First-principles data

* tetragonal Pt<sub>2</sub>MnZr (I4/mmm), Pt<sub>Zr</sub><sup>0</sup> defect, 32-atom cell, from the pure elements: vdW-DF2 (remark: doubtful: it includes the strain energy of another functional's geometry) E<sub>f</sub> 1.2 eV
* PtCo<sub>2</sub>Mo, (100)-cut slab, about 7 Å thick, with Ir for the outermost Co: PBEsol+DMFT largest long-lived d-shell local moment in the paramagnetic state 0.593 μ_B, max. instantaneous d moment 1.807 μ_B, mass enhancement m*/m 1.433
* orthorhombic VNbC (Pnma): r2SCAN meta-GGA calculated bandgap 0.0 eV
* trigonal Pt<sub>2</sub>Ta<sub>2</sub>Se<sub>5</sub>Te<sub>3</sub> (P3m1): DFT-LDA average DOS within approximately ±0.4 eV of the Fermi level 0.440 states/eV per atom
* tetragonal SnGaPd<sub>2</sub>Sr (P4/nmm), (100) surface plane, 9.2 Å film: DFT-LDA (remark: doubtful: it includes the strain energy of another functional's geometry) specific surface energy 1.1 J/m2
* orthorhombic Pd<sub>2</sub>Y<sub>7</sub>S<sub>2</sub> (Imm2): DFT (PBEsol) (remark: without LO-TO splitting) highest-frequency Γ mode without LO–TO splitting 255 cm⁻¹
* monoclinic Y<sub>6</sub>BSe<sub>3</sub>S<sub>2</sub> (C2/m), (010) surface plane, 17.6 Å film: HSE06 hybrid DFT E<sub>vac</sub> − E<sub>F</sub> 2.4 eV
* TaVCrC2 (R3m), Si substituting for C (next to 3 Ta and 3 V), 1 in 14: HSE06 hybrid DFT average DOS within approximately ±0.4 eV of the Fermi level 0.421 states/eV per atom